formula  space group  system  functional  lattice thermal conductivity along the a axis within a single 100 nm grain [W/m-K]  b-axis lattice thermal conductivity of a single 100 nm grain [W/m-K]  intragranular κ_lat along the c axis (grain size 100 nm) [W/m-K]
KCuNpS3  Cmcm  at 300 K  r2SCAN  3.2  0.48  2.3